First-principles data

SrCaPt6Al4 (space group P6/mmm) | HSE06 hybrid DFT | mean atomic volume 17.9 Å³/atom
Rh6PdCu (space group C2) | r2SCAN meta-GGA | density of electronic states g(E) within roughly 0.4 eV on either side of the Fermi level 1.311 states/eV per atom | energy per atom referenced to the C2/m-ordered phase with 50% unlike pairs -0.508 meV/atom
HfTaMoS6 (space group R3) | r2SCAN+rVV10 | mass density 5.781 g/cm3 | mean NN distance 2.467 Å | a-axis length 6.058 Å | lattice parameter c 17.57 Å | average Ta-site bond length (6 nearest neighbors) 2.456 Å
Pt10NiPd (space group P2/m) | r2SCAN meta-GGA (remark: doubtful) | density of electronic states g(E) within roughly 0.4 eV on either side of the Fermi level 1.001 states/eV per atom
Cd2Al2Te5 (space group P-3m1) | HSE12s | calculated minimum vertical band gap 0.843 eV
Nb3TaVN5 (space group Cm), under biaxial strain of +2% in the (001) plane, other dimensions fixed | PET-OMAD-S (machine-learned potential) | strain energy 17.48 meV/atom | average in-plane stress (σxx + σyy)/2 (tensile > 0) 13.12 GPa
Pb3STeSe (space group C2/m), +2.4% biaxial strain in the (100) plane | r2SCANh | calculated minimum vertical band gap 1.127 eV | strain energy 6.443 meV/atom | average in-plane stress (σxx + σyy)/2 (tensile > 0) 1.344 GPa
Fe5Pb (space group P-3m1) | AM05 (remark: doubtful: it includes the strain energy of another functional's geometry) | enthalpy of formation 0.28 eV per atom
C5As4 (space group R3c) | PET-MAD-S 1.6+D3(BJ) (machine-learned potential) (remark: without LO-TO splitting) | highest Γ-point phonon frequency 1458 cm^-1
brookite TiO2 (space group Pbca), under +1.8% shear between [001] and [100] | DFT (PBEsol) | calculated minimum vertical band gap 2.297 eV; vs lab value: unstrained TiO2 (brookite, Pbca): band gap 3.2 eV (approximate)
La2Pd3PtAgGa3 (space group Cm), (001) biaxial strain, ε = -2% | DFT (PBEsol) | a-axis length 8.011 Å | b 8.072 Å | lattice parameter c 12.41 Å | mass density 9.702 g/cm3 | mean NN distance 2.655 Å | min. Pt–1NN distance 2.498 Å
C8H24N6NiO4 (space group P-1) | rVV10 | enthalpy of formation -0.27 eV per atom